DFT results

crystal & theory & remark & electron barrier [eV] & hole barrier [eV] \\
\hline
Au3Zn/Si(111) contact & r²SCAN with HSE06 band edges & this method failed its lab check & 0.79 & 0.33 \\
LaPd5/diamond(111) contact & r²SCAN with HSE06 band edges & this method failed its lab check & 3.86 & 1.43 \\